Compound & System & Method & Remark & E$_{B}$(Cl 2p3/2) − E$_{B}$(Cl 2p3/2, Cl bonded to Hf in HfCl$_{4}$ gas) [eV] \\
\hline
OH-terminated amorphous SiO$_{2}$ (4.1 OH nm⁻²) & Cl atom (in Cl3Hf; bonded to Hf; one of 3 alike) of the adsorbed product of the step O-H* + HfCl4 → O-HfCl3* + HCl, coverage 0.69 per nm² & PBEsol ΔSCF on r2SCAN+rVV10 geometries & not checked against measurements; one small patch, and a learned potential made the glass; the surface is metastable, as it has a lower form; the product may have lower forms & -1.23 \\